Calculations on gaseous SiEt2 (name: diethylsilicon) with ωB97M-V//ωB97X-D3(BJ) (remark: not checked against measurements) yield a vertical ionisation energy (VIE) of 7.97 eV, an adiabatic ionization potential of 7.54 eV, an electron affinity at the fixed neutral geometry of 0.30 eV and an anion VDE of 0.49 eV.
Calculations on the etch step (*Ge)3GeCl + H2O(g) → (*Ge)2GeCl(OH) + *GeH (H2O breaking the Ge-Ge back bond) on Cl-covered Ge(111) with one adatom bound to each topmost Ge (A_cell = 1.25 nm²) with r2SCAN+rVV10 (remark: its k-points omit Γ, so the gap may be too wide) yield a highest occupied orbital energy of the initial slab on the absolute vacuum scale of -6.28 eV and a position of the slab's lowest empty level prior to reaction, with the vacuum level set to zero of -4.91 eV.
Calculations on the reaction H* → H(g) (desorption of a radical) at a surface Si atom on hydrogen-covered 4H-SiC(0001) (in-plane supercell area 0.98 nm²) with HSE06-D3(BJ)//r2SCAN+rVV10 (remark: not checked against measurements) yield a desorption reaction energy of 3.95 eV.
Calculations on Fe on Ga's site with added H near the interface of amorphous SiO2 on amorphous InGaZnO4 (model 2) (4.1 Å into the a-InGaZnO4 from interface 1) with r2SCAN (remark: one site in one model; shallow levels aren't counted) yield a q(EF = E_VBM), a-InGaZnO4 of 2 e and a stable charge state at the CBM of amorphous InGaZnO4 of 1 e.